compound & space group & theory & remark & result \\
\hline
HfCuGa & P6$_{3}$/mmc, hexagonal & r²SCAN & the crystal is unstable & exothermicity of reaction with solid S 2.46 eV per S atom \\
Mo$_{5}$As$_{4}$ & I4/m, tetragonal & r²SCAN & - & exothermicity of reaction with solid S 1.29 eV per S atom; weight gain in the first step of sulfur uptake 19.2 % \\
FeCo$_{8}$ & I4/mmm, tetragonal & r²SCAN & the crystal is unstable & exothermicity of reaction with solid S 1.08 eV per S atom \\
Mn$_{2}$Co$_{5}$SiB$_{2}$ & P4/mbm, tetragonal & r²SCAN & the crystal is unstable & exothermicity of reaction with solid S 1.83 eV per S atom \\